Simulation summary

DFT (LDA) run on monoclinic La4Te2Se2H3F (No. 8) (remark: doubtful: it includes the strain energy of another functional's geometry) finished: energy of formation = -1.86 eV per atom
v2-sregTM run on orthorhombic Co-Pd-Ag-In compound CoPdAgIn (No. 47), +3% [001]/[010] shear strain finished: net moment = 0.40 μB per atom
DFT-PBEsol run on trigonal GaAlNAs (No. 156) (remark: without LO-TO splitting) finished: top optical phonon = 686 cm⁻¹
DFT-r2SCAN run on tetragonal Fe-Pt-Ni compound FePtNi (No. 107) finished: lowest optical phonon at the zone centre (negative if imaginary) = 127.6 cm⁻¹
DFT-r2SCAN run on MoPdNi4 (F-43m) finished: density of states within about 0.2 eV of the Fermi level = 0.878 states/eV per atom
r2SCAN+D3(BJ) run on cubic calcium indium oxide Ca3InO (No. 221) finished: density of states within about 0.4 eV of the Fermi level = 0.504 states/eV per atom
DFT (LDA) run on orthorhombic cobalt bismuth sulfide CoBiS (No. 31) (remark: without LO-TO splitting) finished: top optical phonon = 354 cm⁻¹
r2SCAN+D3(BJ) run on trigonal Nb3SnS7Se (No. 156) finished: density of states within about 0.4 eV of the Fermi level = 0.570 states/eV per atom
DFT-HSE06 run on Ba4PoTe3 (Pm-3m), +0.8% biaxial strain in the (001) plane finished: calculated smallest direct gap = 2.263 eV
PET-MAD-S 1.6 (machine-learned potential) run on orthorhombic hafnium zirconium tantalum nitride Hf2ZrTaN4 (No. 25) finished: lowest optical phonon at the zone centre (negative if imaginary) = 127.1 cm⁻¹
DFT-r2SCAN run on orthorhombic CsTlGeCl5Br (No. 44) finished: volume = 29.3 Å³ per atom
TM run on monoclinic La6As2SbBi3 (No. 12) finished: density of states within about 0.4 eV of the Fermi level = 0.216 states/eV per atom
MACE-MPA-0 (machine-learned potential) run on rhombohedral Ba-Ir-Co compound BaIr2Co (No. 160) finished: elastic constant C44 = 12.30 GPa, Poisson's ratio (Hill average) = 0.328
DFT-PBEsol run on hexagonal zirconium zinc gallium germanide Zr3ZnGa3Ge2 (No. 189) finished: density of states within about 0.2 eV of the Fermi level = 0.535 states/eV per atom, elastic constant C11 = 132.2 GPa, elastic constant C12 = 132.8 GPa, elastic constant C13 = 85.39 GPa, elastic constant C33 = 189.2 GPa, elastic constant C44 = 43.61 GPa
DFT (LDA) run on hexagonal hafnium chromium nitride Hf2CrN (No. 194) (remark: not the ground state) finished: energy of formation = -0.81 eV per atom
DFT-HSE06 run on hexagonal K2Zn2AsSb (No. 187) finished: calculated smallest direct gap = 0.371 eV
DFT-PBEsol run on tetragonal indium bismuthide (No. 87) finished: density of states within about 0.2 eV of the Fermi level = 0.522 states/eV per atom
DFT-HSE06 run on Mg2Mn2SiGe (Imma) (remark: not the ground state) finished: energy of formation = -0.18 eV per atom
HSE06+D3 run on Ca3At2I4 (P-1) finished: volume = 43.2 Å³ per atom
DFT (LDA) run on orthorhombic ZrSi3CGe3 (No. 38) (remark: doubtful: it includes the strain energy of another functional's geometry) finished: energy of formation = 0.13 eV per atom
PBEsol+D3(BJ)-ATM run on cubic magnesium hexafluorostannate (No. 225) finished: lowest optical phonon at the zone centre (negative if imaginary) = -53.74 cm⁻¹, mean electronic relative permittivity = 1.971, long-wavelength refractive index (mean over directions) = 1.404, birefringence (extraordinary less ordinary index) = 0.000
DFT-HSE06 run on tetragonal HfWGe2Si2 (No. 99) (remark: doubtful: it includes the strain energy of another functional's geometry) finished: energy of formation = -0.22 eV per atom
r2SCAN+D3(BJ) run on trigonal Mg2SeBr2 (No. 164) finished: calculated band gap = 3.68 eV
DFT-PBEsol run on tetragonal Mo-Ni-Zn compound MoNi2Zn (No. 123) (remark: without LO-TO splitting) finished: top optical phonon = 270 cm⁻¹
Stillinger-Weber (force field) run on monoclinic HgZn2CdSSe3 (No. 8), biaxially strained by +0.75% in the (001) plane finished: lowest optical phonon at the zone centre (negative if imaginary) = 61.75 cm⁻¹
DFT-HSE06 run on tetragonal In2SeBr6 (No. 87) finished: density = 4.463 g/cm³, mean distance to the nearest neighbour = 2.771 Å, lattice constant a = 7.362 Å, lattice constant c = 10.82 Å, mean distance from In to its 12 nearest neighbours = 3.738 Å
PET-OMAD-S+D3(BJ) (machine-learned potential) run on tetragonal SnSi4C5 (No. 82) finished: lowest optical phonon at the zone centre (negative if imaginary) = 216.2 cm⁻¹, mean lattice thermal conductivity at 300 K = 112.4 W/(m K), lattice thermal conductivity across the c axis at 300 K = 114.7 W/(m K), lattice thermal conductivity along the c axis at 300 K = 107.8 W/(m K), mean lattice thermal conductivity at 300 K with a single isotope of each element = 131.7 W/(m K)
DFT-PBEsol run on hexagonal indium aluminum oxide InAlO3 (No. 194), under 3 GPa pressure finished: volume = 10.8 Å³ per atom
DFT-PBEsol run on tetragonal NaLiSrSiO4 (No. 82), biaxially strained by -2% in the (001) plane finished: calculated band gap = 4.71 eV
DFT-r2SCAN run on Nb2O5 (C2/m), -0.8% uniaxial strain along [100] (remark: without LO-TO splitting) finished: top optical phonon = 969 cm⁻¹ [experiment: unstrained Nb2O5 (N, C2/m): highest zone-centre phonon = 995 cm⁻¹ (298 K)]
DFT-r2SCAN run on tetragonal Ga2GeSe (No. 122), under 6 GPa pressure finished: volume = 21.9 Å³ per atom
DFT-HSE06 run on tetragonal Cd2GeSiP4 (No. 82), under 3 GPa pressure finished: calculated smallest direct gap = 2.003 eV